Within GGA-PBEsol, α-lead dioxide [Pbcn] (+1.6% [001] uniaxial strain) is found to have a strain energy of 1.137 meV per atom and a uniaxial stress (+ tensile, − compressive) of 1.849 GPa. Within rev-vdW-DF2, ZrV2C [Cmcm] is found to have a calculated bandgap of 0.00 eV. Within revPBE0, TlPS3 [Immm] is found to have a calculated bandgap of 3.60 eV. Within SevenNet-0 (machine-learned potential), BaCu4Se3 [Cmcm] is found to have a B<sub>0</sub> of 50 GPa.